## wurtzite AlN, Ge_Al–Hf_Al pair, charge -1, spin 1/2, about Cs symmetry, nucleus: Al with 4 N at 1.86 to 1.90 Å, 3.33 Å from the atom with the most spin, mean of 2 alike
HSE06 results
remark: the isotropic part lacks core polarization
isotropic ²⁷Al hyperfine coupling a: 25.3 MHz
axial ²⁷Al hyperfine coupling b (A∥ = a + 2b): 1.49 MHz

## sapphire (Al2O3), Mo_Al center, charge -1, spin 1, about C3 symmetry, nucleus: Al with 6 O at 1.80 to 1.99 Å, 3.49 Å from the atom with the most spin, mean of 3 alike
r2SCAN on HSE06 geometries results
remark: the isotropic part lacks core polarization
isotropic ²⁷Al hyperfine coupling a: 9.11 MHz
axial ²⁷Al hyperfine coupling b (A∥ = a + 2b): 0.75 MHz